DFT results

P-4m2 AlInAs2(001) [zincblende (100)] on I4/mmm Ba4Sb2O(001) was studied in r2SCAN+rVV10, where its ideal work of separation (W_sep) equals 0.85 J/m², its shortest nearest-neighbor distance across the interface equals 2.82 Å and its interface dipole barrier equals 1.07 eV.
Ta₃N₅(001) with a Sr₂B₂O₅(101) overlayer was studied in r2SCAN+rVV10, where its ideal work of separation (W_sep) equals 1.76 J/m², its shortest nearest-neighbor distance across the interface equals 2.11 Å and its interface dipole barrier equals -3.22 eV.
Within r2SCAN+rVV10, Pmmn Cu3Sn(100) on P21/c Pd7Se2(100) is found to have an ideal work of separation (W_sep) of 2.44 J/m², a shortest nearest-neighbor distance across the interface of 2.55 Å and a contact potential difference of -0.40 eV.
Within r2SCAN+rVV10, Hf₂N₂S(0001) with a CaSc₂O₄(100) overlayer is found to have an ideal work of separation (W_sep) of 0.99 J/m², a shortest nearest-neighbor distance across the interface of 2.00 Å and an interface dipole barrier of -2.05 eV.
the Co(0001)/OsB₂(210) interface was studied in r2SCAN+rVV10 (remark: this method failed its lab check), where its separation work equals 3.88 J/m², its work of adhesion W_ad (at most 2γ_metal) equals 3.88 J/m² and its contact angle equals 58 deg.
Fd-3m Si(100) on Cmcm NaAlF4(010) was studied in r2SCAN+rVV10, where its ideal work of separation (W_sep) equals 0.15 J/m², its shortest nearest-neighbor distance across the interface equals 3.08 Å and its interface dipole barrier equals 0.68 eV.
AgSbF₆(110) with a Ta₂AlC(0001) overlayer was studied in r2SCAN+rVV10 (remark: this method failed a lab check: work of separation), where its ideal work of separation (W_sep) equals 3.32 J/m².
Within r2SCAN+rVV10, Pt(001) on ZrSiO4(101) (zircon structure) (remark: this method failed a lab check: a work of adhesion's change between two substrates) is found to have a separation work of 1.55 J/m², a work of adhesion W_ad (at most 2γ_metal) of 1.55 J/m² and a contact angle of 112 deg.
R-3c AlF3(10-14) on I-42d CuAlTe2(110) was studied in r2SCAN+rVV10, where its ideal work of separation (W_sep) equals 0.65 J/m², its shortest nearest-neighbor distance across the interface equals 1.83 Å and its interface dipole barrier equals 1.58 eV.
cubic CdS(110) with a BaPdS₂(110) overlayer was studied in r2SCAN+rVV10, where its ideal work of separation (W_sep) equals 0.57 J/m², its shortest nearest-neighbor distance across the interface equals 2.63 Å and its interface dipole barrier equals -1.64 eV.
the Cr(110)/TiB(210) interface was studied in r2SCAN+rVV10, where its separation work equals 4.15 J/m², its work of adhesion W_ad (at most 2γ_metal) equals 4.15 J/m² and its interfacial separation equals 1.80 Å.
Ru(0001) on TaN(11−20) (ε-TaN structure) was studied in r2SCAN+rVV10, where its separation work equals 3.14 J/m², its work of adhesion W_ad (at most 2γ_metal) equals 3.14 J/m², its contact angle equals 92 deg and its interfacial separation equals 1.89 Å.
Within r2SCAN+rVV10, K₂PtCl₆(100) with an IrO₂(110) overlayer (remark: this method failed a lab check: work of separation) is found to have an ideal work of separation (W_sep) of 0.71 J/m².
Within r2SCAN+rVV10, RbLuS₂(0001) with a SiSe₂(110) overlayer is found to have an ideal work of separation (W_sep) of 0.25 J/m², a shortest nearest-neighbor distance across the interface of 3.32 Å and an interface dipole barrier of 2.16 eV.
BaSiO₃(001) with a BaMg₂Sb₂(0001) overlayer was studied in r2SCAN+rVV10, where its ideal work of separation (W_sep) equals 0.84 J/m², its shortest nearest-neighbor distance across the interface equals 1.95 Å and its interface dipole barrier equals 2.26 eV.
ZnGeAs₂(110) with a SrTiO₃(110) overlayer was studied in r2SCAN+rVV10, where its ideal work of separation (W_sep) equals 1.13 J/m², its shortest nearest-neighbor distance across the interface equals 1.87 Å and its interface dipole barrier equals -1.44 eV.
R-3c Ti2O3(01-12) on R-3c LaCuO3(10-14) was studied in r2SCAN+rVV10, where its ideal work of separation (W_sep) equals 4.33 J/m², its shortest nearest-neighbor distance across the interface equals 1.68 Å and its contact potential difference equals -3.01 eV.
GaP(110) with an AlGaAs₂(100) [zincblende (110)] overlayer was studied in r2SCAN+rVV10, where its ideal work of adhesion equals 2.08 J/m², its distance between the closest film and substrate atoms equals 2.35 Å and its interface dipole potential step equals -0.18 eV.
Within r2SCAN+rVV10, RbYS₂(10-14) with a Nd(0001) overlayer (remark: this method failed a lab check: work of separation) is found to have an ideal work of separation (W_sep) of 0.86 J/m².
Co(0001) on MoB(112) (α-MoB structure) was studied in r2SCAN+rVV10 (remark: this method failed its lab check), where its separation work equals 4.40 J/m², its work of adhesion W_ad (at most 2γ_metal) equals 4.40 J/m² and its contact angle equals 43 deg.
Cu₂ZnGeSe₄(001) with a SrMoO₄(001) overlayer was studied in r2SCAN+rVV10, where its ideal work of separation (W_sep) equals 0.64 J/m², its shortest nearest-neighbor distance across the interface equals 2.17 Å and its interface dipole barrier equals -0.58 eV.
CuAu₃(111) with a TiAl(101) overlayer was studied in r2SCAN+rVV10, where its ideal work of separation (W_sep) equals 3.50 J/m², its shortest nearest-neighbor distance across the interface equals 2.68 Å and its contact potential difference equals -0.75 eV.
Within r2SCAN+rVV10, AlInP₂(100) [zincblende (110)] with a FeAs₂(101) overlayer is found to have an ideal work of separation (W_sep) of 1.67 J/m², a shortest nearest-neighbor distance across the interface of 2.33 Å and an interface dipole barrier of -0.25 eV.
Pbcn BiVO4(010) on P63mc AlN(11-20) was studied in r2SCAN+rVV10, where its ideal work of separation (W_sep) equals 2.14 J/m², its shortest nearest-neighbor distance across the interface equals 1.79 Å and its interface dipole barrier equals 0.96 eV.